Computed values

compound; symmetry; case; functional; remark; result
monoclinic HfO2; P21/c; manganese-for-hafnium substitution, charge 0, spin 3/2, about C1 symmetry, nucleus: Mn with 6 O at 1.84 to 2.16 Å, part of the defect and with the most spin; HSE06; -; "Voronoi spin population of the atom 3.101 electrons; l = 0 projected spin population in the atom's PAW sphere 0.019 electrons; p-projected spin magnetization within the atom's PAW sphere 0.027 electrons; N_d↑ − N_d↓ in the atom's PAW sphere 3.044 electrons"
gaseous AlH(OSiMe3); -; name: hydrido(trimethylsiloxo)aluminium; ωB97M-V without VV10//ωB97X-D3(BJ); -; molecular dipole moment 0.84 D
non-crystalline InGaZnO4; -; "Ga atom (bonded to 4 O; 3.52 Å from the defect) at an O vacancy holding two H (charge 0; as one H on metal and a hydroxyl; the missing O was bonded to 3 In; nearest metals In at 2.0 Å, In at 2.1 Å, In at 2.3 Å, Zn at 3.0 Å and Zn at 3.2 Å)"; LAK on r2SCAN geometries; "such values missed their lab check; a learned potential made the glass; it may ionize in a larger cell; includes a lasting rearrangement of the glass"; quadrupole interaction constant C_Q of the ⁷¹Ga nucleus 26.4 MHz
cubic InP; F-43m; gallium-for-indium substitution, neutral, 1e20 defects/cm³; r2SCAN + T-matrix and Boltzmann transport; this method missed its lab check; "lattice thermal conductivity κ_L at 200 K 57.4 W/m-K; lattice thermal conductivity κ_L at 400 K 29.6 W/m-K; lattice thermal conductivity κ_L at 600 K 18.8 W/m-K"
bare α-Al2O3(1-102); -; "surface O atom (bonded to 3 Al; level with the surface's top heavy atom; one of 10 alike)"; r2SCAN ΔSCF on r2SCAN+rVV10 geometries; -; "binding energy E_b of the oxygen 1s level with respect to the vacuum level on a scale anchored to one measured peak 535.25 eV; ΔBE(O 1s) vs. the substrate peak -0.76 eV; O 1s core-level shift excluding final-state screening, relative to the same line of the substrate -1.00 eV; O 1s final-state shift vs. the substrate line 0.24 eV"
isolated K atom on unsupported graphene with a carbon divacancy; -; -; rev-vdW-DF2 on r2SCAN+rVV10 geometries; the same calculation in r2SCAN+rVV10 missed its lab check; "depth of the deepest binding site below the free-atom energy (positive if bound) 2.17 eV; saddle-point energy for passing through, measured from the free-atom limit 4.97 eV; relative energy of the deepest site (zero: adatom on pristine sheet) -0.92 eV; energy relative to an adatom on the pristine sheet at the transition state for passing through 6.21 eV"
Si-O scission by HF2⁻ (aqueous, HSQ cluster model SiH2(OH)-OSiH3); -; 3 further explicit waters, etchant at 1 mol/L, associative path; PBE0-D3(BJ)/SMD//B3LYP-D4; this method missed its lab check; "G_rel of the reactant complex (RC) at 25 °C, with the infinitely separated reactants set to zero 19.9 kJ mol⁻¹; activation free energy from the separated reactants to the first transition state (Si–F bond formation) at 25 °C 45.1 kJ mol⁻¹; Gibbs free energy of the intermediate (adduct) relative to the separated reactants at 25 °C 28.8 kJ mol⁻¹; G_rel of the product complex (25 °C, reference: infinitely separated reactants) 10.9 kJ mol⁻¹"
clean Si(001)-(2×1) with a subsurface As atom under the reaction site; -; reaction SiH3CH3(g) → SiH2CH3* + H* (dissociative adsorption) at the two atoms of one dimer (bare Si and bare Si), 2.36 nm² cell; r2SCAN+rVV10; this method missed its lab check on barriers; "apparent activation energy (TS relative to the separated reactants) -0.18 eV; activation energy for the back reaction 2.01 eV"
4H-SiC; -; carbon self-interstitial, net spin 2 μB at charge 0 and 1 μB at charge -1, in a metastable form at charge -1; r²SCAN; "the spin is unsure; such energies were too low in their lab check"; "vertical optical transition energy for electron ionization at q = -1 0.50 eV; vertical optical emission energy, defect to valence band, charge -1 before capture 2.10 eV"
atomic F adsorbed on Ru(0001) precovered with 15.7 Si per nm²; -; 1.02 nm² cell; rev-vdW-DF2; the layer is metastable; shortest F–Si bond length between adsorbate and surface 1.62 angstrom
reaction Rh(C2H4)2(Cp)* + O* → Rh(cyclo[CCHCHCHCH])(C2H4)2* + OH* on Rh(111) precovered with 10.2 O per nm²; -; 1.57 nm² cell; r2SCAN+rVV10//rev-vdW-DF2; "the same calculation in rev-vdW-DF2 missed its lab check on clean surfaces' barriers; the slab's lower magnetic state isn't used; it binds differently on the clean surface; the clean surface's cell may differ in width"; TS energy shift, covered minus clean surface, gas-referenced 1.11 eV
Se interstitial inside the layer of free-standing monolayer 1T-PtSe2; -; -; dielectric-dependent range-separated hybrid r2SCAN; "the same atoms are lower as another defect; such values missed their lab check"; "(0/-1) acceptor level above the valence band 1.79 eV; (0/-1) acceptor level below the conduction band 0.69 eV; vacuum-aligned ε(0/-1) -4.66 eV"